DFT-r2SCAN predicts that monoclinic TaNbAsN [Pc, #7] has an electronic density of states near the Fermi level (within about 0.2 eV) of 0.188 states/eV per atom.

DFT-r2SCAN gives tetragonal BeIn2SiN4 [I-42m, #121] a lowest q = 0 optical phonon frequency ν_opt (minus sign if imaginary) of 157.5 cm-1, a Tr(κL)/3 at 300 K of 24.27 W/m·K, a κL (⊥ c, 300 K) of 21.61 W/m·K, a lattice thermal conductivity in the c direction at 300 K of 29.59 W/m·K and a κl,avg (300 K, no isotope scattering) of 24.34 W/m·K.

DFT (LDA) gives HfCu2Zn [P4/mmm] (on the lattice of HfIr2Zn) an electronic density of states near the Fermi level (within about 0.2 eV) of 0.886 states/eV per atom.

PET-MAD-S 1.6 (machine-learned potential) gives rhombohedral Ca2AuO2Cl [R-3m, #166] a B0 of 63 GPa.

MACE-MPA-0 (machine-learned potential) gives monoclinic Pb2ZrTiO6 (PZT 50/50) [Pm, #6] (remark: doubtful: it relaxed to a cell whose proportions differ from the given one's by over 8%) a B0 of 44 GPa. As measured, PbZr0.5Ti0.5O3 (alloy) has a bulk modulus of 76 GPa (ceramic, sample possibly porous).

DFT-r2SCAN gives Sc3In2YN6 [Amm2] a calculated direct band gap of 0.991 eV.

DD-r2SCANH gives orthorhombic YAgSSe [Cmm2, #35] a calculated direct band gap of 2.119 eV.

r2SCAN-L gives tetragonal zirconium germanide (Zr2Ge) [P4/nmm, #129] an E_f of -0.66 eV per atom.

DFT-PBEsol predicts that monoclinic cesium thallium indium oxide (Cs3TlIn2O6) [C2/m, #12] has a speed of sound (longitudinal, polycrystalline) of 4.296 km/s, a transverse sound velocity vt of the polycrystalline aggregate of 2.254 km/s and a Debye temperature from elastic wave velocities of 291.5 K.

DFT-r2SCAN predicts that rhombohedral indium gallium yttrium nitride (InGaY2N4) [R3m, #160] (+2.4% uniaxial strain along [11-20]) (remark: doubtful) has an εs of 13.6.

optB88-vdW predicts that orthorhombic Mo-Al compound Mo3Al [Immm, #71] has a volume per atom of 15.7 Å³/atom.

DFT-r2SCAN predicts that Hf2InO [R3m] has a ρ0λ within the basal plane of 16.13 10⁻¹⁶ Ω m² and a (ρλ)_c of 18.34 10⁻¹⁶ Ω m².

SevenNet-0 (machine-learned potential) gives KLiPdF6 [P312] a Voigt–Reuss–Hill shear modulus of 11.82 GPa, a Hill Young's modulus EH of 30.93 GPa, a C11 of 45.24 GPa, a C12 of 23.37 GPa, a C13 of 16.89 GPa and a C33 of 39.03 GPa.

DFT-r2SCAN gives orthorhombic HfSi3C4 [Amm2, #38] a volume per atom of 11.7 Å³/atom.

LMBJ gives orthorhombic Ca4SSe3 [Cmmm, #65] (-3.6% biaxial strain in the (001) plane, other dimensions held) a calculated Eg of 2.71 eV.

PET-OMAD-S (machine-learned potential) gives monoclinic magnesium lead sulfide (MgPbS2) [C2/m, #12] a Voigt–Reuss–Hill shear modulus of 34.09 GPa, a Hill Young's modulus EH of 86.24 GPa, a Poisson's ratio (Voigt–Reuss–Hill average) of 0.265, a speed of sound (longitudinal, polycrystalline) of 4.326 km/s, a transverse sound velocity vt of the polycrystalline aggregate of 2.447 km/s and a Debye temperature from elastic wave velocities of 291.1 K.

DFT-HSE06 gives Mg3Cu2In [P4/mmm] an electronic density of states near the Fermi level (within about 0.2 eV) of 0.273 states/eV per atom.

DFT (LDA) predicts that tetragonal CsZn4P2As [P4/mmm, #123] (remark: without LO-TO splitting) has a highest Γ-point phonon frequency of 318 cm-1.

DFT-HSE06 predicts that orthorhombic In3Al2P4Sb [Imm2, #44] has a volume per atom of 25.1 Å³/atom.

DFT-PBEsol predicts that MgCd2Pd3Zn2 [Immm] has a B0 of 119 GPa.

rev-vdW-DF2 predicts that Y4AsBi3 [Cmmm] (remark: doubtful: it includes the strain energy of another functional's geometry) has an E_f of -1.08 eV per atom.

DFT-r2SCAN predicts that orthorhombic Pt-Cu-Ni compound Pt10CuNi [Imm2, #44] (remark: doubtful) has a volume per atom of 14.8 Å³/atom.

r2SCAN+SOC gives tetragonal Zr-Zn-In compound Zr2ZnIn [I4/mmm, #139] a volume per atom of 20.2 Å³/atom.

DFT-r2SCAN predicts that monoclinic Na-Ni-Pd compound Na4Ni3Pd3 [Cm, #8] has a calculated Eg of 0.00 eV.